First-principles data

Cu3PdY2Ge4 in P-4m2 by r2SCAN → Im ε_inter at ħω = 3 eV 13, Im ε_inter at ħω = 5 eV 8.6
ordered Hf0.5Ti0.5Rh in P4/mmm by r2SCAN → Im ε_inter at ħω = 0.5 eV 32, Im ε_inter at ħω = 0.75 eV 25, Im ε_inter at ħω = 1 eV 21, Im ε_inter at ħω = 1.25 eV 22, Im ε_inter at ħω = 1.5 eV 19, Im ε_inter at ħω = 2 eV 16